First-principles data

| Crystal | Symmetry | Case | Theory | Remark | Result |
|---|---|---|---|---|---|
| monoclinic LiZnBr3 | P2_1/m, no. 11 | - | r2SCAN+rVV10 | - | electron affinity E_EA of the free-standing monolayer 2.89 eV; geometric thickness of one layer (without vdW radii) 8.54 angstrom; center-to-center distance between adjacent layers in the bulk 9.22 angstrom; closest interlayer contact distance 3.96 angstrom |
| LuBi3O6 | R-3 | Co on Lu's site, site 3a at 0 0 0, in the growth that favours it most | r2SCAN with HSE06 band edges | further charges may be stable; Its formation energy is below zero at every Fermi level, so either the crystal takes up this defect in bulk, or a competing phase that would limit it isn't listed | defect formation energy of the +2 charge state for E_F at the valence band edge -1.65 eV; defect formation energy of the +1 charge state for E_F at the valence band edge -1.13 eV; defect formation energy of the 0 charge state for E_F at the valence band edge -0.29 eV; defect formation energy of the -1 charge state for E_F at the valence band edge 1.43 eV; defect formation energy of the -2 charge state for E_F at the valence band edge 4.59 eV |
| β-tin monosulfide | - | Cl_S | r2SCAN+rVV10 with HSE06 band edges | By its imaginary polar vibration the perfect crystal would distort at 0 K, and these numbers are for the undistorted form | (0/1+) level relative to the valence band maximum 0.56 eV; donor ionization energy (0/1+) 0.00 eV |
| hexagonal CaRh3B2 | P6/mmm, no. 191 | (11-20) slab, top layer a half-occupied layer of Rh, then CaRhB2 | DFT-r2SCAN | - | surface energy σ 2.19 J m⁻² |
| tetragonal Ba4Zr3TiO12 | P4/mmm, no. 123 | (100) slab, top layer Zr3TiO8, then Ba4O4 and, on the other side, top layer Ba4O4, then Zr3TiO8 | DFT-r2SCAN | - | surface energy γ̄ (mean of top and bottom surfaces) 1.11 J m⁻²; position of filled surface states above the valence band edge 0.98 eV; directionally averaged mean tensile surface stress f 1.7 N/m |
| monoclinic Cu8O7 | Cm, no. 8 | (110) slab, top layer O, then 2 Cu, O, O, 2 Cu, O, O, 2 Cu and O and, on the other side, top layer O, then 2 Cu and O | DFT-r2SCAN | - | surface energy γ̄ (mean of top and bottom surfaces) 1.11 J m⁻²; directionally averaged mean tensile surface stress f 0.2 N/m |
| stannite-type Cu2HgSnTe4 | - | Mg_Cu | r2SCAN+rVV10 with HSE06 band edges | further charges may be stable | (0/1+) level relative to the valence band maximum 0.38 eV; donor ionization energy (0/1+) 0.01 eV |
| tetragonal CuAgGa4 | P4/mmm, no. 123 | (001) slab, top layer a half-occupied layer of Ag, then 2 Ga | DFT-r2SCAN | - | change in distance of the outermost Ag atoms from the slab midplane on relaxation -0.45 angstrom |
| wurtzite-derived Zn3WN4 | - | Zn_W | r2SCAN with HSE06 band edges | - | number of singly occupied orbitals in the +2 charge state 0.00; number of singly occupied orbitals in the +1 charge state 1; number of singly occupied orbitals in the 0 charge state 0.00; number of singly occupied orbitals in the -2 charge state 2; number of singly occupied orbitals in the -3 charge state 1; number of singly occupied orbitals in the -4 charge state 0.00 |
| monoclinic hafnium oxide | P2_1/c, no. 14 | nearest-neighbor F_O–Zr_Hf pair | PBE0 | - | (0/1+) level relative to the valence band maximum 5.59 eV; acceptor ionization energy (1−/0) 6.03 eV |
| monoclinic BiMo2O7(O3) | P2_1/m, no. 11 | - | r2SCAN+rVV10 | - | energy cost of exfoliation per unit area (ΔE_exf) 27.9 meV Å⁻²; energy cost per atom of exfoliating a layer 78 meV atom⁻¹; interlayer binding energy without relaxation of the isolated layer 35.4 meV Å⁻² |
| hexagonal gallium nitride | - | Fe_i | r2SCAN with HSE06 band edges | - | number of singly occupied orbitals in the +3 charge state 5; number of singly occupied orbitals in the +2 charge state 4; number of singly occupied orbitals in the +1 charge state 3; number of singly occupied orbitals in the 0 charge state 2 |
| monoclinic strontium selenite (SrSeO3) | P2_1/m, no. 11 | N_O, reduced coordinates (0.83, 0.25, 0.89), position 2e | r2SCAN with HSE06 band edges | - | emission bandwidth at 300 K for electron capture by a center of charge 0 0.59 eV |
| Ca2GaMoO6 | P21/c | (001) surface, ending in Ca2O2 over 2 O, from the bulk band edges | DFT-HSE06 | - | electron affinity (EA) 1.53 eV |
| orthorhombic Ag2InSnS4 | Pmn2_1, no. 31 | (010) slab, top layer 2 S, then 2 Ag | r2SCAN+rVV10 | - | work function 4.82 eV |
| cubic NaYRuH6 | F-43m, no. 216 | Pr_Na | DFT-HSE06 | 4f levels left out | (1+/2+) level relative to the valence band maximum 3.41 eV; (1+/2+) level's depth below the conduction band minimum 0.53 eV |